- Ti4TaW13 (Cm), intermediate pair configuration: r²SCAN minimum Ta–Ta separation 3.183 Å
- Hf3VIr12 (P4/mmm), Au(Ir) (site 2 of 5), site fraction 1/24: r²SCAN average DOS within approximately ±0.4 eV of the Fermi level 0.576 states/eV per atom
- MnPdS2 (R-3m), (11-20) surface, 7.8 Å film: GGA-PBEsol net magnetic moment μ 0.53 μB/atom
- Fe5Co6Si (Immm): r²SCAN bulk modulus B 204 GPa
- Ca2Cr3O8 (C2/m), (110) face, 15.3 Å thick film: GGA-PBEsol average nearest-neighbor distance 1.894 Å, distance between the top and bottom atomic planes of the slab 14.16 Å, separation of the closest pair of atoms 1.654 Å
- BaCoTe2O8 (C2/m), (100) face, 8.4 Å thick film: HSE net magnetic moment μ 0.25 μB/atom
- Cd2Zn3STe4 (Cm): r²SCAN computed maximum bandgap in the neighbourhood of the Fermi energy 0.603 eV, computed HOMO-LUMO energy gap ΔEHL 0.603 eV
- Mg6Ga2N (Fm-3m), (111) surface, 19.8 Å film: HSE computed E_gap 0.00 eV